Within VASP (PBE), the NV defect (q = −1) in 3C-SiC with one Sn atom in a back position and strain components of +0.5%, +0.5% and 0% is found to have a zero-field splitting D of 1469 MHz, an isotropic ¹³C HFCC at C1 of 56.9 MHz and a dipolar coupling constant b for ¹³C on site C1 of 21.5 MHz.

NV⁻ in diamond at (+0.2, +2, 0)% strain was studied in VASP (PBE), where its zero-field splitting D equals 2791 MHz and its dipolar coupling constant b for ¹³C on site C1 equals 26.3 MHz.